First-principles data

Within r2SCAN meta-GGA, Fe10 Mo2 Sm1 (space group Immm) is found to have a bulk modulus B of 154 GPa.
VO(OH) (space group Pc) was studied in r2SCAN+U, where its bulk modulus B equals 153 GPa.
Within r2SCAN meta-GGA, Li2 Nb1 O3 (space group R-3c) is found to have a bulk modulus B of 153 GPa.
Within r2SCAN meta-GGA, Mn2Pd2ZnGa (space group P4/mmm) is found to have a bulk modulus B of 117 GPa.
Within r2SCAN meta-GGA, Sb1 Sc2 Se1 (space group Pmmn) is found to have a bulk modulus B of 75 GPa.
Within r2SCAN meta-GGA, Cu2MgSiS4 (space group Pmn21) is found to have a bulk modulus B of 80 GPa.
C2 Ca2 Cr1 Hf1 N2 (space group P63/mmc) was studied in r2SCAN meta-GGA, where its bulk modulus B equals 161 GPa.
Ge1 Ti1 (space group Pnma) was studied in r2SCAN meta-GGA, where its bulk modulus B equals 136 GPa.